LDA gives Al1 Bi1 Ga1 N1 (No. 31) a D(E) averaged from about 0.2 eV below to about 0.2 eV above EF of 0.303 states/eV per atom.
r2SCAN+rVV10 gives Re1 Te4 W1 (No. 164) (remark: doubtful) a ΔEf of 0.04 eV/atom.